Calculated properties

crystal & symmetry & method & atomic volume [Å³ per atom] \\
\hline
TaCuAg2Te4 & P-42m & r2SCAN+rVV10 & 29.7 \\